Calculated properties

An In atom (neighbours O at 2.06, 2.13, 2.14, 2.19 and 2.22 Å; nearest metal Ga at 3.00 Å; 3.96 Å from the defect) at an O vacancy (charge +2; the missing O was bonded to 3 In and 1 Ga; nearest metals In at 1.7 Å, Ga at 2.5 Å, In at 2.5 Å, In at 2.6 Å and Zn at 3.0 Å) in amorphous InGaZnO4 of low density (5.53 g/cm³) was studied in r2SCAN meta-GGA (remark: such values missed their lab check, which had only other elements; a learned potential made the glass; includes a lasting rearrangement of the glass), where its ¹¹⁵In quadrupolar coupling constant C_Q equals -232 MHz and its electric field gradient asymmetry parameter equals 0.48.
An In atom (bonded to 5 O at 2.07 to 2.29 Å) in amorphous In-Ga-O with In:Ga = 3:1 (pristine structure from quench run 4) was studied in r²SCAN with semicore states (remark: such values missed their lab check, which had only other elements; a learned potential made the glass), where its ¹¹⁵In quadrupolar coupling constant C_Q equals 143 MHz.
An In atom (bonded to 5 O at 2.09 to 2.28 Å) in amorphous In2O3 (defect-free, quenched sample 1) was studied in HSE06 on r²SCAN geometries (remark: such values missed their lab check, which had only other elements; a learned potential made the glass), where its ¹¹⁵In quadrupolar coupling constant C_Q equals 283 MHz.
An In atom (bonded to 5 O; 2.73 Å from the defect) at interstitial H (charge -1; as H on metal; nearest metals Zn at 1.6 Å, Zn at 1.7 Å, In at 2.7 Å, In at 3.4 Å and Ga at 3.6 Å) in amorphous In-Ga-Zn oxide (In:Ga:Zn = 5:1:6) was studied in r2SCAN meta-GGA (remark: such values missed their lab check, which had only other elements; a learned potential made the glass; usually not the lowest form at this charge; includes a lasting rearrangement of the glass), where its ¹¹⁵In quadrupolar coupling constant C_Q equals 138 MHz and its electric field gradient asymmetry parameter equals 0.39.